Computed values

At the r2SCAN level, MoRu3 (P63/mmc, no. 194) shows an electronic density of states near the Fermi level (within about 0.2 eV) of 0.973 states/eV per atom. At the r2SCAN+SOC level, B2 TiRu shows an electronic density of states near the Fermi level (within about 0.2 eV) of 0.224 states/eV per atom and a ⟨vF⟩ of 7.436 10⁵ m/s.